First-principles data

## Nb(110) with one Nb atom 2.2 Å below the surface replaced by Cu
r²SCAN+rVV10 on rescaled rev-vdW-DF2 geometries results
remark: the same calculation in rev-vdW-DF2 missed its lab check on pure metals
substitution energy (Cu taken from solid Cu, Nb returned to solid Nb): 0.79 eV
segregation energy (from the like site 4.6 Å deep, negative if this site is favored): 0.38 eV

## CH₃N(CH₂)CH₂CHN(CH₃)CH₃(ads) → CH₃N(CH₂)CH₂CHN(CH₂)CH₃(ads) + H(ads) on CoSi(100) with mixed Co/Si termination
r²SCAN+rVV10//rev-vdW-DF2 results
remark: the same calculation in rev-vdW-DF2 missed its lab check; the slab's lower magnetic state isn't used
activation barrier from the adsorbed reactant: 0.84 eV

## gaseous Zn(iPr)2, name: diisopropylzinc
B2GP-PLYP-D3(BJ)//ωB97X-D3(BJ) results
remark: not checked against measurements
adiabatic ionization energy: 7.57 eV

## amorphous Si₃N₄ with 4.3 NH₂ and 4.3 NH per 100 Å² of surface, reaction N-H* + Mo(NMe2)4 → N-Mo(NMe2)3* + HNMe2 (Mo(NMe2)4 = tetrakis(dimethylamido)molybdenum) at a full inhibitor layer of acetylacetone (enol) (bound by Hacac + NH2* → C5H7O2* + NH3; 3.4 per nm²), 1.16 nm² cell, gas at 10 Pa
transition-state theory on HSE06-D3(BJ)//r²SCAN+rVV10 results
remark: not checked against measurements; from a constrained structure, not a true saddle; its edge-sharing tetrahedra may be unusually reactive; its electronic state is in doubt; one patch of a glass that a learned potential made; the slab has a lower form; with estimated vibrations
log10 of the rate constant of the reaction from the adsorbed state in s⁻¹ (250 °C): -59.5

## clean α-Al₂O₃(0001), C atom (bonded to H and 2 C, and to Al of the surface) of intact adsorbed ZrCp(NMe2)3, coverage 0.73 per nm²
HSE06 ΔSCF on r²SCAN+rVV10 geometries results
remark: not checked against measurements; partly dissociated, with a bond stretched by over 18%; at best metastable, as a reacted form is lower
core-level C 1s binding-energy shift (relative to C bonded to H, 2 C and Zr in gaseous ZrCp(NMe2)3): -0.53 eV

## Y/F co-substituted polar orthorhombic ZrO₂, Y at 12.5% of the cation sublattice and F at 6.25% of the anion sublattice, stress-free, one quasi-random Zr28Y4O60F4 cell
GGA-PBEsol results
remark: not checked against measurements
mean optical permittivity: 5.21

## aqueous cleavage of the Si-O bond of Si(CH3)3-OSi(OH)3 (a cluster model of a silylated oxide or low-k film) by HF, 3 further explicit waters, etchant at 1 mol/L, associative path
LC-ωPBE-D3(BJ)/SMD//B3LYP-D4 results
remark: this method missed its lab check; the change with temperature is unreliable
log10 of the Eyring rate per bond in s⁻¹ (80 °C, 1 mol/L of etchant): -6.5

## CuCaP [P6₃/mmc, #194], r2SCAN structure
PBEsol + Boltzmann transport with a constant relaxation time results
remark: the same calculation in r2SCAN missed its lab check on Hall coefficients for a constant mean free path; it has a gap, or nearly one, in some functional, so may be no metal; a component's sign depends on the scattering that is assumed; so anisotropic that a polycrystal's value can lie far from the mean
ordinary weak-field Hall coefficient at 295 K (negative if electron-like) (field along a): 82.5 ×10⁻¹⁰ m³/C
ordinary weak-field Hall coefficient at 295 K (negative if electron-like) (field along c): 256 ×10⁻¹⁰ m³/C
ordinary weak-field Hall coefficient at 295 K (negative if electron-like) (averaged over directions): 140 ×10⁻¹⁰ m³/C

## monoclinic (P21/c) Hf0.5Zr0.5O2 with La on 12.5% of the cation sites and Nb on 12.5% of the cation sites, stress-free, one quasi-random Hf12Zr12La4Nb4O64 cell
r²SCAN+rVV10 results
remark: the monoclinic phase is strongly distorted
mean static permittivity (at fixed strain): 23.4
lowest principal static permittivity (at fixed strain): 18.0
middle principal static permittivity (at fixed strain): 23.2
highest principal static permittivity (at fixed strain): 29.0

## wurtzite ZnO [P63mc], Co on Zn's site, charge 0, spin 3/2, about C3v symmetry, nucleus: O with 3 Zn at 1.97 Å and 1 Co at 1.99 Å, 1.99 Å from the atom with the most spin, mean of 4 alike
PBEsol on HSE06 geometries results
remark: not a gapped ground state in this method
isotropic ¹⁷O hyperfine coupling a: -10.1 MHz
axial ¹⁷O hyperfine coupling b (A∥ = a + 2b): -3.73 MHz
quadrupole coupling eQVzz/h of ¹⁷O: -0.31 MHz
net spin on the atom (in its Voronoi cell): 0.123 electrons

## gaseous TeH(NMe2), name: (dimethylamido)hydridotellurium
binary-encounter-Bethe (BEB) theory on Hartree-Fock orbitals with an ωB97M-V threshold results
remark: not checked against measurements
total electron-impact ionization cross section at 10 eV: 0.541 Å²
total electron-impact ionization cross section at 12 eV: 1.44 Å²
total electron-impact ionization cross section at 15 eV: 2.99 Å²
total electron-impact ionization cross section at 20 eV: 5.84 Å²
total electron-impact ionization cross section at 30 eV: 9.78 Å²
total electron-impact ionization cross section at 50 eV: 12.7 Å²

## SnGaSr [P6₃/mmc, #194], r2SCAN structure
r²SCAN with spin–orbit coupling + Boltzmann transport with a constant relaxation time results
remark: the same calculation in r2SCAN missed its lab check on Hall coefficients for a constant mean free path; so anisotropic that a polycrystal's value can lie far from the mean
ordinary weak-field Hall coefficient at 295 K (negative if electron-like) (field along a): -8.00 ×10⁻¹⁰ m³/C
ordinary weak-field Hall coefficient at 295 K (negative if electron-like) (field along c): 1.92 ×10⁻¹⁰ m³/C
ordinary weak-field Hall coefficient at 295 K (negative if electron-like) (averaged over directions): -4.69 ×10⁻¹⁰ m³/C

## RuAl(110) (clean surface), Cl atom (in ClGe; bonded to Ge) of reacted GeCl4 (split into ClGe (on Ru) and 3 × Cl (on Al and Ru)), coverage 1.00 per nm²
r²SCAN ΔSCF on r²SCAN+rVV10 geometries results
remark: its lab check passed, but had no case like this; other products may be lower; a charge-transfer final state, so the main line may lie higher
core-level Cl 2p3/2 binding energy (from the Fermi level, calibrated to one measured line): 198.42 eV

## K single atom + V_S(top) in free-standing 1T-HfS₂ monolayer
RPBE on r²SCAN+rVV10 geometries results
remark: the same calculation in r2SCAN+rVV10 missed its lab check
energy relative to the free atom (at the transition state for passing through): 2.44 eV
energy relative to an adatom on the pristine sheet (at the transition state for passing through): 4.78 eV

## inward O diffusion at Rh(111), the most weakly bound atom of an adsorbed layer of 5.3 O atoms/nm² (3 per cell), with the others left on the surface, from its most stable site on the surface to that up to 2.15 Å deep
r²SCAN+rVV10 + harmonic transition-state theory on rescaled rev-vdW-DF2 geometries and vibrations results
remark: not checked against measurements; the slab may have a lower magnetic state
log10 of the rate constant in s⁻¹ (200 °C): -12.1
log10 of the rate constant in s⁻¹ (300 °C): -7.8
log10 of the rate constant in s⁻¹ (400 °C): -4.8

## aqueous reaction Si(OH)F₂-CH₃ + H2O (Si–C cleavage, low-k organosilicate cluster model), 3 further explicit waters, in pure water, an alternative to the lowest path found, associative path
PBE0-D3(BJ)/SMD//B3LYP-D4 results
remark: this method missed its lab check
Gibbs energy barrier at 25 °C (largest rise from the reactants or any minimum reached first): 159.5 kJ/mol